DFT results

Compound; Symmetry; Functional; Result; experimental value
Hf5MnTe2; I4/mcm; r2SCAN+rVV10; "density 12.25 g/cc; decomposition energy (negative if stable) 47 meV atom⁻¹; cohesive energy 5.67 eV/atom; total density of states (TDOS) at EF 0.64 per eV per atom"; -
Sr2Sb2O2Se3; C2/m, no. 12; r2SCAN; "density 5.30 g/cc; decomposition energy (negative if stable) -18 meV atom⁻¹; cohesive energy 4.11 eV/atom"; -
BaGe2P2; I41/amd, no. 141; r2SCAN; formation energy -0.5 eV/atom; -
strontium silver iron oxide Sr2AgFeO6; I4/m, no. 87; r2SCAN+U; "density 5.91 g/cc; decomposition energy (negative if stable) 114 meV atom⁻¹; total density of states (TDOS) at EF 0.22 per eV per atom"; -
nickel chromium oxide NiCrO3; R3c, no. 161; r2SCAN+U; "density 5.58 g/cc; decomposition energy (negative if stable) 55 meV atom⁻¹; total density of states (TDOS) at EF 0.19 per eV per atom"; -
lithium copper silicide LiCuSi; Fmmm, no. 69; r2SCAN; formation energy -0.2 eV/atom; -
rhombohedral K2LiAlF6; R-3m, no. 166; r2SCAN; bulk modulus 52 GPa; -
cesium manganese vanadium oxide CsMnVO4; R-3m, no. 166; r2SCAN+U; mean atomic volume 20 Å³/atom; -
Hg3Te2Br2; I213; HSE06; calculated minimum direct band gap 2.71 eV; band gap 2.7 eV (cubic)
lanthanum manganese vanadium oxide LaMn3V4O12; C2/m, no. 12; PBE+U; formation energy -2.5 eV/atom; -
KLi2WO3F3; P3, no. 143; r2SCAN+rVV10; "G 21 GPa; Young's modulus 52 GPa"; -
CuPt-ordered In0.5Al0.5P; -; r2SCAN+rVV10; magnetic moment per atom 0.0 μB/atom; -